Computed values

We ran rSCAN on EuGe3Ni (No. 107) and found that its cell volume per atom is 18.3 Å³/atom.
We ran hybrid DFT (HSE06) on Ge3Se (No. 63) and found that its formation energy per atom is 0.30 eV/atom.
When Ga4HfSc2 (No. 71) is calculated with DFT-PBEsol, the near-Fermi-level density of states (DOS, window half-width ≈ 0.2 eV) is 0.816 states/eV per atom.
We ran PET-OMat-S (machine-learned potential) on HfN4Ti2Y (No. 10) and found that its bulk modulus B is 221 GPa.
When Bi2O2Se (I4/mmm) is calculated with hybrid DFT (HSE06), the theoretical VBM–CBM gap is 1.15 eV.
When ReTe2 (No. 187) is calculated with DFT (LDA), the near-Fermi-level density of states (DOS, window half-width ≈ 0.4 eV) is 0.771 states/eV per atom.
When SrCaZrVO6 (F-43m) is calculated with TPSS, the near-Fermi-level density of states (DOS, window half-width ≈ 0.2 eV) is 0.310 states/eV per atom, the spin polarization ratio near the Fermi energy is 99.30 % and the maximum site-projected spin moment is 0.904 μ_B.
We ran PET-MAD-S 1.6 (machine-learned potential) on InScZr4 (No. 65) and found that its bulk modulus B is 73 GPa.
We ran DFT-PBEsol on CrNi (No. 221) and found that its maximum site-projected spin moment is 2.396 μ_B.
When Ge4Ni7Pt (No. 164) is calculated with SevenNet-0 (machine-learned potential), the cell volume per atom is 12.4 Å³/atom.
We ran DFT (r2SCAN) on CoCuInSb (No. 10) (+1.6% uniaxial strain along [010], other dimensions held) and found that its near-Fermi-level density of states (DOS, window half-width ≈ 0.2 eV) is 0.476 states/eV per atom, its E(ε) − E(0) is 2.132 meV atom⁻¹ and its applied uniaxial stress (σ > 0 for tension) is 2.621 GPa.
We ran revTPSS on Nb2PtV2 (No. 6) (Pm order with 55% unlike pairs) (remark: doubtful: it includes the strain energy of another functional's geometry) and found that its energy per atom referenced to the P2/m atomic arrangement is 6.879 meV atom⁻¹.